Computed values

Q: What does DFT (r2SCAN) give for monoclinic BiO6Pb2Y [C2/m, no. 12]?
A: The lowest optical phonon at the zone centre (negative if imaginary) is -46.63 cm⁻¹, the mean electronic relative permittivity is 5.642 and the long-wavelength refractive index (mean over directions) is 2.375.

Task: estimate the PET-OMAD-S (machine-learned potential) result for tetragonal CuOTeY [P4/nmm, no. 129].
Answer: lowest optical phonon at the zone centre (negative if imaginary) 56.05 cm⁻¹